{"compound": "third transition state of the Ti-O cleavage reaction in the aqueous etching of TiO2 by H3PO4 (modeled with the Ti(OH)3-OTi(OH)3 cluster)", "system": "no further explicit waters, etchant at 1 mol/L, a path on which the metal first binds the new group; at this point: Ti-O breaks", "method": "ωB97M-V/SMD//B3LYP-D4", "bond order (Wiberg) of the Ti–O linkage to the departing fragment": 0.06, "IAO charge on the central Ti atom [e]": 1.52, "IAO charge on the leaving O [e]": -0.71}
{"compound": "third intermediate in the aqueous cleavage of the Ti-O bond of Ti(OH)3-OSi(OH)3 (a cluster model of a silicate of Ti) by H3PO4", "system": "3 further explicit waters, etchant at 1 mol/L, a path on which the metal first binds the new group; at this point: with the bond whole and a new group other than water on the metal", "method": "ωB97M-V/SMD//B3LYP-D4", "bond order (Wiberg) of the Ti–O linkage to the departing fragment": 0.38, "IAO charge on the central Ti atom [e]": 1.49, "IAO charge on the leaving O [e]": -0.85}